Simulation summary

At the DFT (r2SCAN) level, LaCo4B [P6/mmm, no. 191] shows a degree of elongation of the equilibrium particle shape of 1.01, an equilibrium morphology flatness of 1, a dominant facet family's share of the equilibrium crystal shape (ECS) area of 43 %, an average surface energy of the equilibrium crystal shape of 1.725 J/m2, a 5 nm particle formation energy of 0.075 eV/atom and an equilibrium morphology sphericity of 0.97.
According to DFT (r2SCAN), CaAl2O4 [P21/m] has a degree of elongation of the equilibrium particle shape of 1.23, an equilibrium morphology flatness of 1.01, a dominant facet family's share of the equilibrium crystal shape (ECS) area of 25 %, an average surface energy of the equilibrium crystal shape of 1.26 J/m2, a 5 nm particle formation energy of -3.215 eV/atom and an equilibrium morphology sphericity of 0.874.
According to r2SCAN+rVV10, Zr2Al3C4 [P63/mmc] has a degree of elongation of the equilibrium particle shape of 1, an equilibrium morphology flatness of 1.16, an average surface energy of the equilibrium crystal shape of 2.32 J/m2 and a 5 nm particle formation energy of -0.393 eV/atom.
According to r2SCAN+rVV10, ThSiSe [I4/mmm, no. 139] has a degree of elongation of the equilibrium particle shape of 1, an equilibrium morphology flatness of 2.06, a dominant facet family's share of the equilibrium crystal shape (ECS) area of 48 %, an average surface energy of the equilibrium crystal shape of 0.90 J/m2, a 5 nm particle formation energy of -1.178 eV/atom and an equilibrium morphology sphericity of 0.84.
At the DFT (r2SCAN) level, hexagonal niobium diboride shows a degree of elongation of the equilibrium particle shape of 1, an equilibrium morphology flatness of 1.04, an average surface energy of the equilibrium crystal shape of 1.81 J/m2, a 5 nm particle formation energy of -0.612 eV/atom, an equilibrium morphology sphericity of 0.88 and a contribution of {0001} to the surface area of the equilibrium crystal shape (ECS) of 0.0 %.
According to DFT (r2SCAN), Ti5Mn4Cu [P4/mmm] has a degree of elongation of the equilibrium particle shape of 1 and an equilibrium morphology flatness of 1.06.
According to DFT (r2SCAN), Ba2ThO4 [Pbam] has a degree of elongation of the equilibrium particle shape of 1.07, an equilibrium morphology flatness of 1.075, a dominant facet family's share of the equilibrium crystal shape (ECS) area of 33 %, an average surface energy of the equilibrium crystal shape of 0.75 J/m2, a 5 nm particle formation energy of -3.281 eV/atom and an equilibrium morphology sphericity of 0.93.
At the DFT (r2SCAN) level, Fe4Ni15Sn [P4/mmm] shows a degree of elongation of the equilibrium particle shape of 1, an equilibrium morphology flatness of 1.28, an average surface energy of the equilibrium crystal shape of 2.09 J/m2, a 5 nm particle formation energy of 0.071 eV/atom and an equilibrium morphology sphericity of 0.92.
According to r2SCAN+rVV10, ErNiIn [P-62m, no. 189] has a degree of elongation of the equilibrium particle shape of 1, an equilibrium morphology flatness of 1.06, a dominant facet family's share of the equilibrium crystal shape (ECS) area of 47 %, an average surface energy of the equilibrium crystal shape of 1.53 J/m2, a 5 nm particle formation energy of -0.353 eV/atom and an equilibrium morphology sphericity of 0.96.
At the DFT (r2SCAN) level, monoclinic zinc metasilicate pyroxene shows a degree of elongation of the equilibrium particle shape of 1.43, an equilibrium morphology flatness of 1.18, a dominant facet family's share of the equilibrium crystal shape (ECS) area of 23 %, an average surface energy of the equilibrium crystal shape of 1.08 J/m2, a 5 nm particle formation energy of -2.364 eV/atom and an equilibrium morphology sphericity of 0.91.
At the DFT (r2SCAN) level, ScZrOs2 [Fm-3m, no. 225] (remark: with most of the surface rearranged) shows a degree of elongation of the equilibrium particle shape of 1, an equilibrium morphology flatness of 1, an average surface energy of the equilibrium crystal shape of 2.506 J/m2, a 5 nm particle formation energy of -0.223 eV/atom and an equilibrium morphology sphericity of 0.97.
At the r2SCAN+rVV10 level, CdIn2GeN4 [I-42m, no. 121] shows a degree of elongation of the equilibrium particle shape of 1, an equilibrium morphology flatness of 1.114, a dominant facet family's share of the equilibrium crystal shape (ECS) area of 34 %, an average surface energy of the equilibrium crystal shape of 1.83 J/m2, a 5 nm particle formation energy of 0.063 eV/atom and an equilibrium morphology sphericity of 0.93.
According to DFT (r2SCAN), CoRu6Al [P4/mmm, no. 123] has a degree of elongation of the equilibrium particle shape of 1.01, an equilibrium morphology flatness of 1, an average surface energy of the equilibrium crystal shape of 2.29 J/m2, a 5 nm particle formation energy of 0.290 eV/atom and an equilibrium morphology sphericity of 0.92.
According to DFT (r2SCAN), trigonal Cr5S6 has a degree of elongation of the equilibrium particle shape of 1.03, an equilibrium morphology flatness of 1, an average surface energy of the equilibrium crystal shape of 0.70 J/m2, a 5 nm particle formation energy of -0.883 eV/atom and an equilibrium morphology sphericity of 0.94.
At the r2SCAN+rVV10 level, orthorhombic BaF2 [Pnma] shows a degree of elongation of the equilibrium particle shape of 1.007, an equilibrium morphology flatness of 1.02, a dominant facet family's share of the equilibrium crystal shape (ECS) area of 30 %, an average surface energy of the equilibrium crystal shape of 0.62 J/m2, a 5 nm particle formation energy of -4.131 eV/atom and an equilibrium morphology sphericity of 0.94. Experiment gives BaF2 (fluorite, Fm-3m) a surface energy of 0.28 J/m² (controlled cleavage).
According to DFT (r2SCAN), Ca2TcN3 [C2/c, no. 15] has a degree of elongation of the equilibrium particle shape of 1.19, an equilibrium morphology flatness of 1.32, a dominant facet family's share of the equilibrium crystal shape (ECS) area of 20 %, an average surface energy of the equilibrium crystal shape of 0.909 J/m2, a 5 nm particle formation energy of -0.784 eV/atom and an equilibrium morphology sphericity of 0.90.